Task: estimate the PBEsol result for In₂LuAlS₆ (space group No. 146) (on the lattice of Y2LuAlS6).
Answer: wavenumber of the lowest-lying optical phonon at the Brillouin zone centre (negative if imaginary) 69.13 cm^-1, direction-averaged optical dielectric constant 8.354 and static refractive index n(0) averaged over directions 2.890

Task: estimate the SevenNet-l3i5 (machine-learned potential) result for PdAuIn2 (space group P4/mmm) (at 15 GPa) (remark: doubtful: it relaxed to a cell whose proportions differ from the given one's by over 8%).
Answer: wavenumber of the lowest-lying optical phonon at the Brillouin zone centre (negative if imaginary) 60.73 cm^-1

Q: What does SevenNet-l3i5 (machine-learned potential) give for Pd₂CoNi (space group No. 12)?
A: The wavenumber of the lowest-lying optical phonon at the Brillouin zone centre (negative if imaginary) is 99.12 cm^-1.

Task: estimate the LDA result for hexagonal VB₂ (-1.5% uniaxial strain along [0001]).
Answer: wavenumber of the lowest-lying optical phonon at the Brillouin zone centre (negative if imaginary) 506.9 cm^-1

Q: What does optB86b-vdW give for BeSe (space group No. 164)?
A: The wavenumber of the lowest-lying optical phonon at the Brillouin zone centre (negative if imaginary) is 88.92 cm^-1.

Q: What does N12 give for CuHg₂InSe₄ (space group No. 121)?
A: The wavenumber of the lowest-lying optical phonon at the Brillouin zone centre (negative if imaginary) is 32.69 cm^-1.

Q: What does rev-vdW-DF2 give for Nb₂PtS₄Se₂ (space group No. 156)?
A: The wavenumber of the lowest-lying optical phonon at the Brillouin zone centre (negative if imaginary) is 20.03 cm^-1.

Q: What does HSE06 give for GaAl₂As₂Sb (space group No. 156)?
A: The wavenumber of the lowest-lying optical phonon at the Brillouin zone centre (negative if imaginary) is 53.41 cm^-1.

Q: What does PBEsol give for LaPdCuZn (space group R3m) (-3.6% biaxial strain in the (11-20) plane, other dimensions held)?
A: The wavenumber of the lowest-lying optical phonon at the Brillouin zone centre (negative if imaginary) is 94.03 cm^-1.

Task: estimate the PBEsol result for ordered Ga₀.₅Al₀.₅P (space group No. 166) (+1% biaxial strain in the (0001) plane).
Answer: wavenumber of the lowest-lying optical phonon at the Brillouin zone centre (negative if imaginary) 57.85 cm^-1

Q: What does PBEsol+D3(BJ) give for ordered Ga₀.₂₅Al₀.₇₅As₀.₂₅Sb₀.₇₅ (space group No. 156) (+1.2% uniaxial strain along [0001])?
A: The wavenumber of the lowest-lying optical phonon at the Brillouin zone centre (negative if imaginary) is 38.34 cm^-1.

Task: estimate the HSE06 result for CaCu₄Sn (space group No. 216).
Answer: wavenumber of the lowest-lying optical phonon at the Brillouin zone centre (negative if imaginary) 95.95 cm^-1

Task: estimate the r2SCAN result for Al₃BN₂P₂ (space group No. 115) (+2.4% biaxial strain in the (001) plane, other dimensions held).
Answer: wavenumber of the lowest-lying optical phonon at the Brillouin zone centre (negative if imaginary) 186.5 cm^-1

Q: What does PBEsol give for Ga₂Al₂N₃Sb (space group No. 35)?
A: The wavenumber of the lowest-lying optical phonon at the Brillouin zone centre (negative if imaginary) is 94.71 cm^-1.

Task: estimate the HSE06 result for rock-salt ZrN (space group Fm-3m) (-2.4% biaxial strain in the (111) plane, other dimensions held).
Answer: wavenumber of the lowest-lying optical phonon at the Brillouin zone centre (negative if imaginary) 552.9 cm^-1

Task: estimate the PET-OMat-S (machine-learned potential) result for K₂PbSnP₂ (space group No. 156).
Answer: wavenumber of the lowest-lying optical phonon at the Brillouin zone centre (negative if imaginary) 31.05 cm^-1

Q: What does PET-OMAD-S (machine-learned potential) give for Ba₂LaNbO₆ (space group No. 87) (+1.6% uniaxial strain along [100])?
A: The wavenumber of the lowest-lying optical phonon at the Brillouin zone centre (negative if imaginary) is -81.22 cm^-1.

Q: What does PBEsol give for MgY2HfO6 (space group R-3)?
A: The wavenumber of the lowest-lying optical phonon at the Brillouin zone centre (negative if imaginary) is 124.0 cm^-1, the direction-averaged optical dielectric constant is 4.234, the directionally averaged lattice thermal conductivity κL at room temperature is 4.485 W/mK, the in-plane (⊥ c) lattice thermal conductivity at room temperature is 5.521 W/mK, the phonon thermal conductivity along the c-axis at room temperature is 2.412 W/mK and the directionally averaged lattice thermal conductivity at room temperature without isotope scattering is 4.490 W/mK.

Task: estimate the r2SCAN result for ordered Ga₀.₂Al₀.₈As (space group No. 8).
Answer: wavenumber of the lowest-lying optical phonon at the Brillouin zone centre (negative if imaginary) 80.48 cm^-1

Task: estimate the r2SCAN+D4 result for ordered Cd₀.₄Hg₀.₄Zn₀.₂S (space group No. 160).
Answer: wavenumber of the lowest-lying optical phonon at the Brillouin zone centre (negative if imaginary) 17.69 cm^-1

Q: What does HSE06 give for InGaAsP (space group P-4m2)?
A: The wavenumber of the lowest-lying optical phonon at the Brillouin zone centre (negative if imaginary) is 54.36 cm^-1.

Task: estimate the r2SCAN result for B1 ZrC (-1.5% biaxial strain in the (110) plane).
Answer: wavenumber of the lowest-lying optical phonon at the Brillouin zone centre (negative if imaginary) 400.8 cm^-1

Q: What does PBEsol give for MgTa₂Zr (space group No. 99)?
A: The wavenumber of the lowest-lying optical phonon at the Brillouin zone centre (negative if imaginary) is 58.42 cm^-1.

Task: estimate the PBEsol result for CuInTe2 (space group I-42d) (-1.5% biaxial strain in the (110) plane).
Answer: wavenumber of the lowest-lying optical phonon at the Brillouin zone centre (negative if imaginary) 45.83 cm^-1